According to r2SCAN+U+rVV10, B2 Ca1 O6 Ti1 in R-3 has a heat of formation of -3.09 eV atom⁻¹.

At the r2SCAN with independent particles and HSE06's gap level, Hf1 N4 Zr2 in Cmcm shows an IPA optical dielectric constant of 9.91, a maximum theoretical power conversion efficiency (PCE) of a solar absorber layer 500 nm thick of 13.1 % and an optical absorption coefficient α at 589 nm of 19.41 per μm.

According to r²SCAN, holmium monosulfide in Fm-3m has a crystallographic density Dx of 7.98 g/cm^3, an E_compound − E_competing phases of -29 meV/atom and a density of states at the Fermi energy of 0.42 per eV per atom.

According to Boltzmann equation in r2SCAN+rVV10, with Hg's mass set to 112.4, MgHgCd2Se4 in I-42m (temperature: 300, mass of: Hg, mass: 112.4) has a coherence fraction κC/(κP + κC) at 300 K from r2SCAN BTE calculations with one element's mass modified of 6.76 %, a 4-phonon to total scattering rate ratio τ_4ph⁻¹/τ_tot⁻¹ for heat-carrying modes with one element's mass rescaled (phonon BTE, r2SCAN, 300 K) of 33.2 %, a phonon MFP at 50% κL accumulation at 300 K from the r2SCAN BTE with the atomic mass of one element modified of 57.8 nm, a κph,a (300 K, r2SCAN BTE, modified mass for one atomic species) of 1.67 W/mK, a r2SCAN lattice thermal conductivity κ_lat in the b direction at 300 K from the Boltzmann transport equation with one element's mass altered of 1.67 W/mK and a c-axis lattice thermal conductivity at 300 K from the Boltzmann transport equation in r2SCAN with the atomic mass of one element altered of 1.71 W/mK.

According to r2SCAN, without spin-orbit coupling, over all directions, Al1 Ga1 N2 in Pmc21 has a CBM effective mass of 0.26 m_e.

At the HSE06 level, BaCuTeF in P4/nmm shows a heat of formation of -2.14 eV atom⁻¹.

At the HSE06 level, barium nickel tantalate in P-3m1 shows a calculated minimum vertical gap between the valence and conduction bands of 5.10 eV.

At the r²SCAN level, Ni2 Sb2 Sm1 in P4/nmm (remark: 4f moments left out) shows a net magnetization of 0.00 μ_B/atom.